Crystal, Space group, System, Functional, Remark, Result, experiment
Pb2ZrTiO6, I4mm, +1.6% uniaxial strain along [001], DFT (PBE), -, calculated band gap 2.27 eV, -
ScLaBiRuO6, R3, -, DFT (PBEsol), -, energy of formation -2.31 eV/atom, -
YAl3O6, R3, fixed InAl3O6 cell, DFT (LDA), doubtful, hole mass (harmonic mean over directions) 1.952 m_e, -
CuPb4Se4S4, R3m, -, PBE+D3, doubtful: it includes the strain energy of another functional's geometry, energy of formation -0.15 eV/atom, -
CaH12O6Br2, P321, -, LAK, -, mean electron mass 0.41 m_e, -
ordered BaZr0.5Ti0.5O3, P4/mmm, +1% uniaxial strain parallel to [110], MACE-MPA-0 (machine-learned potential), -, volume 14.4 Å³/atom, -
Fe2Ni, P-3m1, -3.6% biaxial strain in the (0001) plane, DFT (LDA), -, density of states within about 0.2 eV of the Fermi level 1.514 states/eV per atom; mean Fermi velocity 2.502 10⁵ m/s; spin polarisation near the Fermi level -31.75 %; largest spin moment on one atom 2.251 μB, -
NbRu2IrO8, Cmm2, -, r2SCAN+rVV10, -, density of states within about 0.4 eV of the Fermi level 0.453 states/eV per atom, -
SrSc2HfO6, P4/mmm, -, SevenNet-0 (machine-learned potential), -, lowest optical phonon at the zone centre (negative if imaginary) -282.0 cm⁻¹, -
ordered Mg0.2Cd0.8Te, Imm2, "biaxial ε∥ = +2.4%, (010) plane", DFT (PBE), -, longest distance from Cd to its first shell of neighbours 2.906 Å; strain normal to the (010) plane -1.947 %, -
Nb2CGe MAX phase, P63/mmc, -, rVV10, -, density of states within about 0.2 eV of the Fermi level 0.364 states/eV per atom, -
RuCo2Ni2Si10, R3m, -, PET-OMat-S (machine-learned potential), -, elastic constant C44 48.88 GPa, -
BiSb3Se2Te4, -, "sheet, ΔL/L0 = +1.6% along the in-plane direction orthogonal to a shortest lattice vector, other dimensions clamped", r2SCAN+rVV10, -, electron affinity 4.41 eV, -
PbZrO3, Pm-3m, on the lattice of PbTiO3, TPSS, -, shear modulus (Hill average) 117.5 GPa; Young's modulus (Hill average) 314.3 GPa; elastic constant C11 628.6 GPa; elastic constant C12 168.0 GPa; elastic constant C44 72.29 GPa, -
silver indium telluride, R3m, "biaxial ε∥ = -0.8%, (11-20) plane", DFT (PBE), -, lattice constant a 4.651 Å; lattice constant c 22.30 Å; density 5.654 g/cm³; mean distance to the nearest neighbour 2.796 Å; shortest distance from In to its first shell of neighbours 2.761 Å; longest distance from In to its first shell of neighbours 2.958 Å, "unstrained AgInTe2 (chalcopyrite, I-42d): density 6.12 g/cm³ (X-ray)"
lutetium nickel borocarbide, I4/mmm, "biaxial ε∥ = +2.4%, (110) plane", PET-OMAD-S (machine-learned potential), -, "energy relative to the unstrained cell 14.52 meV/atom; mean in-plane stress, positive in tension 9.251 GPa", -